## the gas-phase reaction CH3CH2OH + Si(O)(OSiH3)3 → CH2CH2OH + Si(OH)(OSiH3)3, second reactant: a molecular model of a non-bridging oxygen, which is an Si-O radical; surface modeled: silica
ωB97X-D3(BJ) results
ΔS of reaction at 1 bar and 298 K: 4.0 J/(mol K)
ZPE correction to ΔH$_{rxn}$: -8.0 kJ mol⁻¹

## NH* + * → H* + N* on Rh(211), with * a surface site
rev-vdW-DF2 results
remark: this method missed its lab check
transition-state energy relative to the adsorbed reactant: 1.06 eV

## clean monoclinic WO$_{3}$(001), ordered monolayer of the sulfonic acid C10H5F17O3S (R-SO3H → RSO3* + H*, R = 1H,1H,2H,2H-perfluorodecyl, H* on a surface anion)
optB88-vdW on rev-vdW-DF2 geometries results
remark: this kind of calculation missed its lab check; at one density or more, protons moved, so the layer isn't quite the equation's product
surface coverage giving the lowest energy per molecule, out of 1.84 and 3.69: 3.69 molecules/nm²

## H-covered Si0.75Ge0.25(001)-2×1, strained to the lattice of Si (−1.0%), reaction SiH4(g) + H* → SiH3* + H2(g) (exchange with a surface group; the molecule's Si atom gives one of its own H atoms to the leaving group, and takes the surface's) at a surface Si atom, 2.36 nm² cell
RPBE//r2SCAN+rVV10 results
remark: not checked against measurements; one random arrangement of the alloy
adsorption energy prior to reaction, negative for binding: 0.18 eV
reaction energy from separated reactants to separated products: 0.01 eV
reaction energy to the adsorbed product state, referenced to the separated reactants, before desorption: 0.01 eV
energy needed to release the adsorbed product into the gas phase: 0.00 eV